ZrTiN2 [Fd-3m]; r2SCAN meta-GGA; crystallographic density Dx: 6.43 g/cm3; E_compound − E_competing phases: 52 meV atom⁻¹; cohesive energy Ec: 6.88 eV atom⁻¹; electronic DOS g(EF): 0.39 per eV per atom